Calculated properties

Task: estimate the r²SCAN+rVV10 result for ScTi₃Sb₄ (C2/m) (remark: the magnetic order is undecided).
Answer: largest atomic magnetic moment 0.21 μB, volume magnetization μ0M 0.00 T, absolute DOS spin polarization at EF 0.00 % and min(E_non-FM) − EFM 0.0 meV per magnetic atom